compound, symmetry, system, functional, remark, work function Φ [eV]
Ba2Pt3, "Cmce, no. 64", "(110) facet, film thickness 9.7 Å", r²SCAN, -, 2.76
MnFe4PtNi4, "P4mm, no. 99", "(110) facet, film thickness 7.2 Å", r²SCAN, -, 4.58
Ta3Nb2Fe, "Cmmm, no. 65", "(010) facet, film thickness 13.5 Å", HSE, doubtful, 4.72
YZrZn2, -, "film with its surfaces parallel to the (110) planes, slab thickness of about 7 Å, indexed in the ordered cell, Y atoms nearest the surface replaced with La", GGA-PBEsol, -, 3.15
AgAl3, "P4/nmm, no. 129", "(100) facet, film thickness 12.9 Å", r²SCAN+SOC, -, 4.15
Zr3Rh2PdAl3, "P-62m, no. 189", "(10-10) facet, film thickness 12.3 Å", rev-vdW-DF2, -, 4.12
Ba2Sr6Ca, "C2/m, no. 12", "(001) facet, film thickness 11.9 Å", r²SCAN, -, 2.18
AgCuNiSn, "P21/m, no. 11", "(010) facet, film thickness 6.5 Å", HSE, -, 4.55
HfO2, -, "film with its surfaces parallel to the (100) planes, thickness ≈ 7 Å, Se substituted for the outermost O", r²SCAN, doubtful, 3.97
NaNiO2, "Pmmn, no. 59", "(010) facet, film thickness 11.3 Å", r²SCAN+rVV10, -, 4.12
Au2Ag, "Pnma, no. 62", "(100) facet, film thickness 11.6 Å", vdW-DF-C09, "doubtful: the k-mesh, or the interpolation on it, may be too coarse", 4.69
Ni3CuAl2, P4/mmm, "(101) surface, 8.2 Å film", vdW-DF-cx, -, 4.34
Au5Cu4Ga2, "C2/m, no. 12", "(100) facet, film thickness 12.8 Å", DFT-LDA, -, 4.78
VRhSb, "F-43m, no. 216", "(110) facet, film thickness 6.4 Å", GGA-PBEsol, -, 4.54
MnNiCu2, "I4/mmm, no. 139", "(100) facet, film thickness 7.0 Å", HSE12s, -, 3.94
Ag3Cu7, "Pmmm, no. 47", "(110) facet, film thickness 8.1 Å", GGA-PBEsol, "doubtful: the cells may differ in a second way, such as a distortion that only some of them made, so their differences needn't come from the stated change", 4.73